First-principles data

We ran r2SCAN on the (100) surface of CsCNS (space group Pnma) (7.9 Å film) and found that its EA is 0.91 eV.

When a (0001)-oriented β-trisilicon tetranitride surface (space group P6_3/m) (5.8 Å thick film) is calculated with PBE, the EA is 3.83 eV. Measurements on Si3N4 (amorphous) find an electron affinity of 2.1 eV.

We ran PBEsol on a neutral Te-site vacancy in a sheet of GaGeTe (gallium germanium telluride) (supercell size: 24 atoms) (remark: doubtful) and found that its EA is 4.59 eV.

We ran PBEsol on a (001)-oriented ordered Ge0.5Si0.5O2 surface (space group P2/c) (9.3 Å thick film) and found that its EA is 3.97 eV.

We ran HSE06@PBE on an ultrathin sheet of paraguanajuatite (bismuth triselenide) (3 monolayers) and found that its EA is 4.94 eV.

When a (110)-oriented zinc-blende Sn0.5Ge0.5 surface (4.3 Å film with H-terminated surfaces) is calculated with PBE, the EA is 3.52 eV.

We ran PBE on the (010) surface of marcasite-type OsP2 (space group Pnnm) (14.7 Å film) and found that its EA is 4.87 eV.

When a (100)-oriented TiGeO4 surface (space group Pmn2_1) (8.7 Å thick film) is calculated with r2SCAN, the EA is 4.13 eV.

When a sheet of HfZrS2Se2 (space group Cm) (1 layer) is calculated with HSE06@PBE, the EA is 4.72 eV.

We ran WC on the (100) surface of KAuS (space group Cmcm) (12.5 Å film) and found that its EA is 2.46 eV.

When the (110) surface of zinc-blende AlAs (space group F-43m) (10.1 Å film) is calculated with PBEsol+D3, the EA is 4.56 eV. As measured, AlAs (zincblende, F-43m) has an electron affinity of 3.51 eV (298 K).

When an ultrathin sheet of In4Ga2TeSe5 is calculated with PBEsol, the EA is 4.35 eV.

When S-site P in a sheet of WSSe (site fraction 1/12) is calculated with PBE0@PBE (remark: doubtful), the EA is 5.10 eV.

When a sheet of SnGeSb4Te8 (space group Cm) (1 layer) is calculated with PBE+D3(BJ) (remark: doubtful), the EA is 4.71 eV.

We ran PBEsol on a (11-20)-oriented AlBN2 surface (space group P3m1) (7.1 Å thick film) and found that its EA is 2.54 eV.

When a (10-10)-oriented ordered Mg0.5Zn0.5Se surface (space group P6_3mc) (7.2 Å thick film) is calculated with LDA, the EA is 4.44 eV.

We ran HSEsol on a (100)-oriented Ag2HgSiTe4 surface (space group I-42m) (6.3 Å thick film) and found that its EA is 4.05 eV.

We ran optB88-vdW on an ultrathin sheet of BiCl3 (bismuth(III) chloride) and found that its EA is 4.60 eV.

When a (10-10)-oriented InGaAlAs3 surface (space group P6_3mc) (10.6 Å thick film) is calculated with r2SCAN, the EA is 3.91 eV.

When a (010)-oriented ordered In0.25Ga0.25Al0.5Sb surface (space group Cm) (11.0 Å thick film) is calculated with HSE06, the EA is 3.98 eV.

When a (010)-oriented ordered Ga0.5Al0.5As surface (space group Cm) (6.0 Å thick film) is calculated with PBEsol, the EA is 4.54 eV.

We ran r2SCAN on an ultrathin sheet of orthorhombic palladium disulfide (space group Pbca) (layer count 1) and found that its EA is 4.29 eV.

When a (10-10)-oriented wurtzite boron monophosphide surface (11.0 Å thick film) is calculated with r2SCAN, the EA is 4.44 eV.

We ran HSE06 on a (100)-oriented ordered HgSe0.8Te0.2 surface (space group I-4m2) (8.8 Å thick film) and found that its EA is 4.44 eV.